Task: estimate the HSE06 result for interstitial H near the a-HfO2/a-In2O3 interface (depth of 3.4 Å in amorphous HfO2 from interface 1, 1 O neighbor(s) in charge state +1, 2 Hf neighbor(s) in charge state -1) (remark: one site in one model; a metastable level; not converged with the cell's size; its depth differs with its charge; this method missed its lab check).
Answer: thermodynamic transition level ε(0/-1) relative to the valence band maximum of amorphous In2O3 0.65 eV, depth of the (0/-1) defect level below the conduction band edge of amorphous In2O3 1.39 eV, thermodynamic transition level ε(0/-1) relative to the valence band maximum of amorphous HfO2 0.92 eV and depth of the (0/-1) defect level below the conduction band edge of amorphous HfO2 4.63 eV